Task: estimate the r²SCAN+rVV10 result for C8H12Li2N2O13 (P21/m).
Answer: mean Bader basin volume (Li) 3.1 Å³, mean Bader basin volume (C) 6.1 Å³, mean Bader basin volume (O) 16.2 Å³, mean Bader basin volume (N) 13.8 Å³ and mean Bader basin volume (H) 1.7 Å³

Q: What does DFT (r2SCAN) give for TaSc6O12 (R-3)?
A: The mean Bader basin volume (Sc) is 8.4 Å³, the mean Bader basin volume (Ta) is 8.9 Å³ and the mean Bader basin volume (O) is 13.1 Å³.

Task: estimate the DFT (r2SCAN) result for InMgAgF6 (P42nm).
Answer: mean Bader basin volume (Ag) 19.1 Å³, mean Bader basin volume (Mg) 4.6 Å³, mean Bader basin volume (In) 11.4 Å³ and mean Bader basin volume (F) 14.9 Å³

Q: What does r²SCAN+rVV10 give for C9H8ClN9O6 (P-1)?
A: The mean Bader basin volume (C) is 8.8 Å³, the mean Bader basin volume (H) is 3.8 Å³, the mean Bader basin volume (O) is 15.4 Å³, the mean Bader basin volume (N) is 11.0 Å³ and the mean Bader basin volume (Cl) is 34.7 Å³.